Q: What does r2SCAN+rVV10 give for a 3-layer stack of WSi2N4 in AbBcBbA BcCaCcB AbBcBbA stacking (sites lettered from the bottom, anions in capitals) (remark: not checked against measurements)?
A: The wavefunction weight on layer 2 from the bottom at the conduction band edge E_c is 100 % and the wavefunction weight on layer 3 from the bottom at the conduction band edge E_c is 0.00 %.

Q: What does r2SCAN+rVV10 give for a WS2/MoS2/WS2 trilayer with AbA BcB CaC stacking (bottom to top) (sites lettered from the bottom, anions in capitals, strained to a common lattice) (remark: not checked against measurements)?
A: The wavefunction weight on layer 2 from the bottom at the conduction band edge E_c is 100 % and the wavefunction weight on layer 3 from the bottom at the conduction band edge E_c is 0.00 %.

Task: estimate the HSE06 on r2SCAN+rVV10 geometries result for a trilayer slab of one MoSe2 layer beneath two WSe2 layers with atomic planes in the sequence AbA CaC AcA from bottom to top (sites lettered from the bottom, anions in capitals, strained to a common lattice) (remark: not checked against measurements).
Answer: wavefunction weight on layer 2 from the bottom at the conduction band edge E_c 0.00 % and wavefunction weight on layer 3 from the bottom at the conduction band edge E_c 0.00 %

Task: estimate the HSE06 on r2SCAN+rVV10 geometries result for a 3-layer stack of GaS in AbbA CaaC AbbA stacking (sites lettered from the bottom, anions in capitals) (remark: not checked against measurements).
Answer: wavefunction weight on layer 2 from the bottom at the conduction band edge E_c 56 % and wavefunction weight on layer 3 from the bottom at the conduction band edge E_c 22 %

Task: estimate the rev-vdW-DF2 with spin-orbit coupling result for a stack of α-In2Se3-type In2S3 (fourfold side down), α-In2Se3-type In2S3 (fourfold side up) and α-In2Se3-type In2S3 (fourfold side down) (bottom to top) in AbBcA BaCcB CaAbC stacking (sites lettered from the bottom, anions in capitals) (remark: not checked against measurements).
Answer: wavefunction weight on layer 2 from the bottom at the conduction band edge E_c 43 % and wavefunction weight on layer 3 from the bottom at the conduction band edge E_c 43 %

Task: estimate the rev-vdW-DF2 with spin-orbit coupling result for a stack of α-In2Se3-type Ga2Se3 (fourfold side down), α-In2Se3-type Ga2Se3 (fourfold side up) and α-In2Se3-type Ga2Se3 (fourfold side up) (bottom to top) in AbBcA BaCcB CbAaC stacking (sites lettered from the bottom, anions in capitals) (remark: not checked against measurements; rough, as the gap is nearly or fully closed).
Answer: wavefunction weight on layer 2 from the bottom at the conduction band edge E_c 12 % and wavefunction weight on layer 3 from the bottom at the conduction band edge E_c 86 %

Task: estimate the HSE06 on r2SCAN+rVV10 geometries result for WSe2 (3 ML, layer sequence AbA BcB AbA) (sites lettered from the bottom, anions in capitals) (remark: not checked against measurements).
Answer: wavefunction weight on layer 2 from the bottom at the conduction band edge E_c 42 % and wavefunction weight on layer 3 from the bottom at the conduction band edge E_c 29 %

Task: estimate the HSE06 on r2SCAN+rVV10 geometries result for a stack of α-In2Se3 (fourfold side down), α-In2Se3 (fourfold side down) and α-In2Se3 (fourfold side up) (bottom to top) in AbBcA BcCaB CbAaC stacking (sites lettered from the bottom, anions in capitals) (remark: not checked against measurements).
Answer: wavefunction weight on layer 2 from the bottom at the conduction band edge E_c 7 % and wavefunction weight on layer 3 from the bottom at the conduction band edge E_c 1 %

Q: What does r2SCAN+rVV10 give for a 3-layer stack of BN in Ab Bc Ca stacking (sites lettered from the bottom, anions in capitals) (remark: not checked against measurements)?
A: The wavefunction weight on layer 2 from the bottom at the conduction band edge E_c is 45 % and the wavefunction weight on layer 3 from the bottom at the conduction band edge E_c is 41 %.

Task: estimate the r2SCAN+rVV10 result for a stack of 3 MoSe2 monolayers arranged AbA, BcB, CaC from bottom to top (sites lettered from the bottom, anions in capitals) (remark: not checked against measurements).
Answer: wavefunction weight on layer 2 from the bottom at the conduction band edge E_c 47 % and wavefunction weight on layer 3 from the bottom at the conduction band edge E_c 16 %